Computed values

## Ba2Ru4As3P [Amm2]
DFT-HSE06 results
formation energy from the elements: -0.93 eV atom⁻¹

## Sn7S3SeTe3 [R3m]
LAK results
remark: doubtful: it includes the strain energy of another functional's geometry
formation energy from the elements: -0.25 eV atom⁻¹

## GdGaO3 [Pm-3m]
DFT-PBEsol results
formation energy from the elements: -2.60 eV atom⁻¹

## VMoSi3C5 [P3m1]
PET-MAD-S 1.6 (machine-learned potential) results
formation energy from the elements: -0.05 eV atom⁻¹